tetragonal Fe₄CoGa₅ (space group P4/mmm) by PBEsol+DMFT → max. long-lived d moment (PM state) 0.752 Bohr magnetons, max. d-shell μ_inst 1.835 Bohr magnetons, effective mass enhancement 1.848
trigonal TaTi₄S₆Se₄ (space group P3m1) by LAK → density of electronic states g(E) within roughly 0.4 eV on either side of the Fermi level 0.317 states/eV per atom
rhombohedral Cr₃MnSe₈ (space group R3̄m), (0001) biaxial strain, ε = -3% by rev-vdW-DF2 → net spin moment 0.80 μ_B/atom
Cu7Ag (space group Fm-3m) by LDA → ΔEf 0.07 eV atom⁻¹
orthorhombic SrPbPBr (space group Pmm2) by r2SCAN+rVV10 → median optical transition energy E_med 4.132 eV
Al5SiTe4 (space group I4/m), on the lattice of Sc5SiTe4 by HSE06 → calculated band gap 0.00 eV
triclinic C₃₄H₂₆ (space group P1̄), under an applied pressure of 0.5 GPa by r2SCAN+D3(BJ) → lowest zone-centre optic mode frequency (negative when imaginary) 63.14 cm^-1
orthorhombic Sr₂Pd₂Al (space group Fdd2), +2% equibiaxial strain in (001), other strain components zero by r2SCAN → calculated band gap 0.00 eV